DFT results

Within ωB97M-V//r²SCAN+rVV10, the reaction O-H* + O-Ta(NMe2)4* → (O)2Ta(NMe2)3* + HNMe2 (later ligand exchange; following O-H* + Ta(NMe2)5 → O-Ta(NMe2)4* + HNMe2; the grafted Ta is bonded to two O of the surface) on amorphous InGaZnO₄ with 6.9 OH/nm² (surface supercell of 1.16 nm²) (remark: r2SCAN+rVV10 missed its lab check on barriers; a higher saddle may lie on the way; one patch of a glass that a learned potential made) is found to have an activation barrier of 1.15 eV, a reverse barrier (from the adsorbed products) of 0.42 eV and an overall barrier (largest rise from any state to a later one, desorption included) of 1.74 eV.